Simulation summary

r²SCAN predicts that the point defect Li$_\text{i}$[0] in AgI in I$\bar{4}$m2, No. 119 (+3% biaxial strain in the (001) plane, 32-atom supercell) (remark: doubtful: the moment doesn't fit the electron count, so bands are partly filled on this k-mesh) has a cell spin magnetic moment of 0.750 Bohr magnetons and a maximum site-projected spin moment of 0.130 Bohr magnetons.

rev-vdW-DF2 gives the point defect Te$_\text{Sb}$[0] in Ge$_2$SbScTe$_5$ in P3m1, No. 156 (36-atom host supercell) (remark: doubtful) a cell spin magnetic moment of 0.331 Bohr magnetons and a maximum site-projected spin moment of 0.063 Bohr magnetons.

GGA-PBE gives the point defect Bi$_\text{Sn}$ in N$_2$SnSr in P4/nmm, No. 129 (1 out of 8) (remark: doubtful) a cell spin magnetic moment of 0.082 Bohr magnetons and a maximum site-projected spin moment of 0.012 Bohr magnetons.

RPBE+D3 gives the point defect I$_\text{Se}$ (next to 1 Bi and 2 Sb) in a sheet of BiSbSe$_2$Te (1 out of 8) (remark: doubtful) a cell spin magnetic moment of 0.303 Bohr magnetons and a maximum site-projected spin moment of 0.022 Bohr magnetons.